At the r²SCAN + T-matrix and Boltzmann transport level, a vacancy on As's site in zinc-blende GaAs (space group F-43m) (charge +1, no free-carrier scattering) (remark: this method missed its lab check on dopants that give free carriers; the defect's scattering is probably a little low; a lower structure may have been missed; this charge state may not be the stable one) shows a critical defect density n_c for a 10% loss of lattice thermal conductivity (LTC) at room temperature of 3e+18 cm^-3 and a critical defect density n_c for a 50% loss of lattice thermal conductivity (LTC) at room temperature of 4.8e+19 cm^-3. At the HSE06 hybrid DFT level, substitutional Co on the Sc site (Co_{Sc}) in ordered Sc₀.₁₂₅Al₀.₈₇₅N (space group Cm) (an ordered alloy) (remark: this method missed its lab check on levels) shows a PL band width W(300 K) for electron capture by the 0 state of 0.57 eV. At the r²SCAN+rVV10 level, one NO molecule in non-crystalline SiO₂ (at one cell's bottleneck, in a ring of 8 Si and 8 O atoms, centred 2.04 Å from the nearest atom of the undisturbed glass, closest contact N to O 2.47 Å) (remark: not checked against measurements; a learned potential made the glass; the search can miss sites where the gas takes an electron or reacts) shows a bottleneck energy of the easiest permeation path through the glass, relative to the permeant in vacuum of 0.60 eV, a migration barrier from the lowest-energy site to the highest saddle point on the most favorable path through the glass of 0.97 eV and a ZPE correction to the permeation barrier of 0.05 eV. According to r2SCAN meta-GGA, a Zn atom (bonded to 4 O; 3.65 Å from the defect) at an O vacancy holding one H (charge +1; as H on metal; the missing O was bonded to 1 In and 2 Zn; nearest metals Zn at 1.9 Å, In at 2.1 Å, Zn at 2.4 Å, Zn at 3.0 Å and Zn at 3.0 Å) in amorphous In-Ga-Zn oxide (In:Ga:Zn = 1:3:6) (remark: not checked against measurements; a learned potential made the glass; without the cell's charged background, about 0.2 eV higher per unit of positive charge; with the core hole its sign may differ) has an initial-state contribution to the Zn 1s binding energy shift from the average over Zn atoms in the defect-free film of 0.22 eV and a Zn 1s binding energy shift in the initial-state approximation, relative to the same atom without the defect of 0.10 eV.